formula  symmetry  method  result
KLiV2O6  C2/c, monoclinic  r²SCAN + SOC  VB spin splitting 0.00 meV; valence-band spin-splitting constant 0.00 eV Å; conduction-band spin splitting 0.00 meV; SOC-induced spin-splitting parameter α (conduction band) 0.00 eV Å
C9H11N3S2  P-1, triclinic  r²SCAN + SOC  VB spin splitting 0.00 meV; valence-band spin-splitting constant 0.00 eV Å; conduction-band spin splitting 0.00 meV; SOC-induced spin-splitting parameter α (conduction band) 0.00 eV Å
LiPbP  R-3m  r²SCAN + SOC  VB spin splitting 0.00 meV; valence-band spin-splitting constant 0.00 eV Å; conduction-band spin splitting 0.00 meV; SOC-induced spin-splitting parameter α (conduction band) 0.00 eV Å
BaP3NO11  P21/c  r²SCAN + SOC  VB spin splitting 0.00 meV; valence-band spin-splitting constant 0.00 eV Å; conduction-band spin splitting 0.00 meV; SOC-induced spin-splitting parameter α (conduction band) 0.00 eV Å
C12H17ClO3  P-1, triclinic  r²SCAN + SOC  VB spin splitting 0.00 meV; valence-band spin-splitting constant 0.00 eV Å; conduction-band spin splitting 0.00 meV; SOC-induced spin-splitting parameter α (conduction band) 0.00 eV Å
Y2SiO5  Pnma  r²SCAN + SOC  VB spin splitting 0.00 meV; valence-band spin-splitting constant 0.00 eV Å; conduction-band spin splitting 0.00 meV; SOC-induced spin-splitting parameter α (conduction band) 0.00 eV Å
Rb3SrZn2F9  P-3m1, trigonal  r²SCAN + SOC  VB spin splitting 0.00 meV; valence-band spin-splitting constant 0.00 eV Å; conduction-band spin splitting 0.00 meV; SOC-induced spin-splitting parameter α (conduction band) 0.00 eV Å
Ba(H2PO4)2  Pccn, orthorhombic  r²SCAN + SOC  VB spin splitting 0.00 meV; valence-band spin-splitting constant 0.00 eV Å; conduction-band spin splitting 0.00 meV; SOC-induced spin-splitting parameter α (conduction band) 0.00 eV Å
alpha-NaFeO2-type KBiSe2  -  r²SCAN + SOC  VB spin splitting 0.00 meV; valence-band spin-splitting constant 0.00 eV Å; conduction-band spin splitting 0.00 meV; SOC-induced spin-splitting parameter α (conduction band) 0.00 eV Å
KNa2SbF6  R3, rhombohedral  r²SCAN + SOC  VB spin splitting 2 meV; conduction-band spin splitting 4 meV; SOC-induced spin-splitting parameter α (conduction band) 0.09 eV Å
MgGaAlTe2Se2  P1  r²SCAN + SOC  VB spin splitting 14 meV; valence-band spin-splitting constant 0.17 eV Å; conduction-band spin splitting 0.00 meV; SOC-induced spin-splitting parameter α (conduction band) 0.15 eV Å
Rb3HIBr  C2/m  r²SCAN + SOC  VB spin splitting 0.00 meV; valence-band spin-splitting constant 0.00 eV Å; conduction-band spin splitting 0.00 meV; SOC-induced spin-splitting parameter α (conduction band) 0.00 eV Å
Na2S5 (disodium pentasulfide)  Pnma, orthorhombic  r²SCAN + SOC  VB spin splitting 0.00 meV; valence-band spin-splitting constant 0.00 eV Å; conduction-band spin splitting 0.00 meV; SOC-induced spin-splitting parameter α (conduction band) 0.00 eV Å
C2H6CsF2Ga  C2/c, monoclinic  r²SCAN + SOC  VB spin splitting 0.00 meV; valence-band spin-splitting constant 0.00 eV Å; conduction-band spin splitting 0.00 meV; SOC-induced spin-splitting parameter α (conduction band) 0.00 eV Å
AuF3  P6122  r²SCAN + SOC  VB spin splitting 21 meV; conduction-band spin splitting 14 meV; SOC-induced spin-splitting parameter α (conduction band) 0.22 eV Å
C6H14F4HfN2O2  C2/c, monoclinic  r²SCAN + SOC  VB spin splitting 0.00 meV; valence-band spin-splitting constant 0.00 eV Å; conduction-band spin splitting 0.00 meV; SOC-induced spin-splitting parameter α (conduction band) 0.00 eV Å
Na2CaCeBr8  P2/m  r²SCAN + SOC  VB spin splitting 0.00 meV; valence-band spin-splitting constant 0.00 eV Å; conduction-band spin splitting 0.00 meV; SOC-induced spin-splitting parameter α (conduction band) 0.00 eV Å
Sr2In3PaSe6  C2/m, monoclinic  r²SCAN + SOC  VB spin splitting 0.00 meV; valence-band spin-splitting constant 0.00 eV Å; conduction-band spin splitting 0.00 meV; SOC-induced spin-splitting parameter α (conduction band) 0.00 eV Å
RaSn2O2(OH)2  P2_1/m, monoclinic  r²SCAN + SOC  VB spin splitting 0.00 meV; valence-band spin-splitting constant 0.00 eV Å; conduction-band spin splitting 0.00 meV; SOC-induced spin-splitting parameter α (conduction band) 0.00 eV Å
YHSe  P-6m2, hexagonal  r²SCAN + SOC  VB spin splitting 0.00 meV; conduction-band spin splitting 0.00 meV
HfSnSe3  Pnma, orthorhombic  r²SCAN + SOC  VB spin splitting 0.00 meV; valence-band spin-splitting constant 0.00 eV Å; conduction-band spin splitting 0.00 meV; SOC-induced spin-splitting parameter α (conduction band) 0.00 eV Å
Ba4BiScTi4O15  Cmmm  r²SCAN + SOC  VB spin splitting 0.00 meV; valence-band spin-splitting constant 0.00 eV Å; conduction-band spin splitting 0.00 meV; SOC-induced spin-splitting parameter α (conduction band) 0.00 eV Å
CuRhSiS4  Imma, orthorhombic  r²SCAN + SOC  VB spin splitting 0.00 meV; valence-band spin-splitting constant 0.00 eV Å; conduction-band spin splitting 0.00 meV; SOC-induced spin-splitting parameter α (conduction band) 0.00 eV Å
C9H11ClN4  P-1, triclinic  r²SCAN + SOC  VB spin splitting 0.00 meV; valence-band spin-splitting constant 0.00 eV Å; conduction-band spin splitting 0.00 meV; SOC-induced spin-splitting parameter α (conduction band) 0.00 eV Å
AgAlBr2Cl2  P1, triclinic  r²SCAN + SOC  VB spin splitting 5 meV; valence-band spin-splitting constant 0.08 eV Å; conduction-band spin splitting 0.00 meV; SOC-induced spin-splitting parameter α (conduction band) 0.07 eV Å
BaMgS2  Cmcm, orthorhombic  r²SCAN + SOC  VB spin splitting 0.00 meV; valence-band spin-splitting constant 0.00 eV Å; conduction-band spin splitting 0.00 meV; SOC-induced spin-splitting parameter α (conduction band) 0.00 eV Å
Ba2La2MgTi3O12  P-3, trigonal  r²SCAN + SOC  VB spin splitting 0.00 meV; valence-band spin-splitting constant 0.00 eV Å; conduction-band spin splitting 0.00 meV; SOC-induced spin-splitting parameter α (conduction band) 0.00 eV Å
C7H8N2O2  Cc, monoclinic  r²SCAN + SOC  VB spin splitting 1 meV; conduction-band spin splitting 0.00 meV
CsMgCl3  P63/mmc  r²SCAN + SOC  VB spin splitting 0.00 meV; valence-band spin-splitting constant 0.00 eV Å; conduction-band spin splitting 0.00 meV; SOC-induced spin-splitting parameter α (conduction band) 0.00 eV Å
ZnTeO3 (zinc tellurite)  Pnma, orthorhombic  r²SCAN + SOC  VB spin splitting 0.00 meV; valence-band spin-splitting constant 0.00 eV Å; conduction-band spin splitting 0.00 meV; SOC-induced spin-splitting parameter α (conduction band) 0.00 eV Å
C12H14N2O6P2Zn  P-1  r²SCAN + SOC  VB spin splitting 0.00 meV; valence-band spin-splitting constant 0.00 eV Å; conduction-band spin splitting 0.00 meV; SOC-induced spin-splitting parameter α (conduction band) 0.00 eV Å
Sr2Sb2S5  Ima2, orthorhombic  r²SCAN + SOC  VB spin splitting 39 meV; valence-band spin-splitting constant 1.1 eV Å; conduction-band spin splitting 81 meV; SOC-induced spin-splitting parameter α (conduction band) 1.6 eV Å